intermediate 2 of the Ge(SiH3)2(OH)-SiH3 + NH2O⁻ reaction in water (Ge–Si scission, cluster model of SiGe), 3 further explicit waters, etchant at 1 mol/L, associative path; at this point: with the bond broken and a new group on the center
functional: ωB97M-V/SMD//B3LYP-D4
IAO partial charge of the central Ge: 0.81 e
partial charge on the leaving silicon from intrinsic atomic orbital analysis: -0.27 e

second intermediate in the aqueous cleavage of the Ge-Ge bond of Ge(GeH3)(OH)F-GeH3 (a cluster model of germanium) by OH⁻, 3 further explicit waters, etchant at 1 mol/L, associative path; at this point: with the bond broken and a new group on the center
functional: ωB97M-V/SMD//B3LYP-D4
IAO partial charge of the central Ge: 1.39 e
partial charge on the leaving germanium from intrinsic atomic orbital analysis: -0.39 e